First-principles data

PBEsol on HSE06 geometries run on α-quartz silica (space group P3_221, No. 154), N incorporated on the O sublattice complexed with Cu in an interstitial position, charge +2, spin 1, about C1 symmetry, nucleus: O with 2 Si at 1.64 to 1.66 Å, 2.52 Å from the atom with the most spin finished: ¹⁷O isotropic hyperfine coupling constant = -13.4 MHz, axial component of the ¹⁷O hyperfine tensor, (A∥ − A_iso)/2 = -6.04 MHz, ¹⁷O CQ = -4.11 MHz, spin-up minus spin-down electron count in the atom's Voronoi cell = 0.079 electrons